amorphous InGaZnO4 of low density (4.75 g/cm³), O atom (bonded to 2 In and 1 Ga at 1.89 to 2.15 Å), defect-free, quenched sample 6 / r2SCAN (remark: such values missed their lab check; a learned potential made the glass) / ¹⁷O QCC (C_Q) 5.33 MHz / asymmetry parameter η of the electric field gradient tensor 0.61